| crystal | symmetry | system | functional | remark | result |
|---|---|---|---|---|---|
| monoclinic PbCd2Te3 | C2/c | - | DFT-PBEsol | - | mean density of states in a window of roughly ±0.4 eV centred on EF 0.195 states/eV per atom |
| tetragonal Sr2ZrPt3Sb4 | P-4m2 | (001) biaxial strain, ε∥ = +2.4%, ε⊥ = 0 | LDA+SOC | doubtful | E_strained − E_unstrained 16.23 meV atom⁻¹ |
| hexagonal Nb3GeO6 | P6_322 | (0001) biaxial strain, ε∥ = +1.6%, ε⊥ = 0 | DFT-r2SCAN | - | mean density of states in a window of roughly ±0.4 eV centred on EF 0.434 states/eV per atom; E_strained − E_unstrained 8.935 meV atom⁻¹; ⟨σ∥⟩ (tension positive) 7.043 GPa |
| tetragonal Ca5Ag4Al | P4/mmm | - | DFT-r2SCAN | - | G_Hill 19.97 GPa; VRH-averaged elastic modulus E 51.45 GPa; elastic constant C11 58.23 GPa; elastic constant C12 31.41 GPa; elastic constant C13 31.49 GPa; elastic constant C33 59.58 GPa |
| RuPtCuAl | F-43m | - | HSEsol | - | calculated E_gap 0.00 eV |
| ScMnPt2 | P4/mmm | -3.6% biaxial strain in the (001) plane | DFT-r2SCAN | - | mean density of states in a window of roughly ±0.2 eV centred on EF 0.264 states/eV per atom; average vF 6.363 10⁵ m/s; spin polarisation in the vicinity of the Fermi level -59.11 %; maximum site-projected spin moment 3.923 μ_B |
| tetragonal Eu2Au4AgSn3 | P-4m2 | - | DFT-PBEsol | - | heat of formation -0.54 eV per atom |
| LaZrAs2 | R-3m | - | OFR2 | doubtful: it includes the strain energy of another functional's geometry | heat of formation -1.48 eV per atom |